Calculated properties

wurtz-kesterite CZSiS by DFT-HSE06 -> calculated band-gap energy 3.06 eV [lab value: Cu2ZnSiS4 (α, orthorhombic): band gap = 3.04 eV]
SiCl3 (space group R-3), at 4 GPa by LAK -> calculated band-gap energy 5.51 eV
HfZr2Cu (space group P4/mmm), +1.6% biaxial strain in the (001) plane, other dimensions held by DFT-HSE06 -> calculated band-gap energy 0.00 eV
hexagonal ordered Y2In0.5Al0.5 (space group P-6m2), lattice parameters set to Sc4InAl values by TM -> calculated band-gap energy 0.00 eV
trigonal Mn2NiPt9 (space group P-3m1) by optB86b-vdW -> calculated band-gap energy 0.00 eV
rhombohedral BaLa2SnO6 (space group R3), -1.5% uniaxial deformation along [0001] by DFT-HSE06 -> calculated band-gap energy 4.78 eV
rhombohedral Sb2S2Te (space group R-3m), +1.5% (0001) biaxial strain, out-of-plane dimension fixed by TASK -> calculated band-gap energy 1.21 eV
rhombohedral K2BaMo2O8 (space group R-3m) by evGW@r2SCAN -> calculated band-gap energy 7.68 eV
trigonal InAuNiSn (space group P3m1), (11-20) in-plane biaxial strain of +0.75% by optB88-vdW -> calculated band-gap energy 0.00 eV
hexagonal NbAuAl (space group P-6m2), lattice parameters set to HfAuAl values by DFT-r2SCAN -> calculated band-gap energy 0.00 eV
tetragonal K2NaLuF6 (space group I4/m), lattice parameters set to Rb2NaLuF6 values by DD-RSH-CAM -> calculated band-gap energy 13.27 eV
orthorhombic SrCaCdAsSb (space group Cmc2_1) by M11 -> calculated band-gap energy 5.38 eV